Simulation summary

With DFT (LDA), we obtain for SnGe3Te4 in Pmmm, No. 47 (remark: doubtful: it includes the strain energy of another functional's geometry) a ΔEf of -0.10 eV/atom. Calculations on SnAlAgSc in Pmmm, No. 47 with hybrid DFT (HSE06) yield a ΔEf of -0.38 eV/atom. In the lab, YOCl (P4/nmm) shows a = 3.89, c = 6.59 Å (PbFCl type). With DFT-PBEsol, we obtain for tetragonal YOCl a ρ of 4.750 g/cm^3, a mean nearest-neighbor separation of 2.489 Å, a unit-cell parameter a of 3.864 Å, a lattice parameter c of 6.574 Å and a mean distance between the yttrium site and the 4 closest atoms of 2.228 Å. Calculations on Ag2TaHf5 in P-4m2, No. 115 (uniaxial strain ε = -2.4% along [001]) with hybrid DFT (HSE06) yield a theoretical VBM–CBM gap of 0.00 eV.